First-principles data

* amorphous HfO2 with 6.7 OH groups/nm², surface Hf atom (bonded to 6 O, and to O of the adsorbate; 3.7 Å below the adsorbate-free surface's top heavy atom) beside reacted HCHO (turned into CH3O2 (with OH from the slab, on Hf)), adsorbate coverage of 0.84 per nm²: r2SCAN ΔSCF on r2SCAN+rVV10 geometries (remark: its lab check passed, but had no case like this; one small patch, and a learned potential made the glass; other products may be lower; less sure for a transition metal in a compound) Hf 4f7/2 CLS relative to the substrate component 0.52 eV, initial-state component of the Hf 4f7/2 binding energy shift with respect to the substrate line 0.53 eV, core-hole screening contribution to the Hf 4f7/2 BE shift relative to the substrate signal -0.01 eV
* amorphous SiO2 with 4.1 OH groups/nm², Hf atom (in ClHHfO; bonded to O and Cl, and to 3 O of the surface) of the adsorbed product of the step (O)2HfCl2* + H2O → (O)2HfCl(OH)* + HCl (earlier: HfCl4 binds at O-H and loses Cl as HCl, then the grafted group loses Cl as HCl to another O-H), adsorbate coverage of 0.69 per nm²: PBEsol ΔSCF on r2SCAN+rVV10 geometries (remark: not checked against measurements; one small patch, and a learned potential made the glass; the surface is metastable, as it has a lower form; the product may have lower forms; less sure for a transition metal in a compound) Hf 4f7/2 CLS relative to Hf coordinated to 4 Cl in an isolated HfCl4 molecule -1.19 eV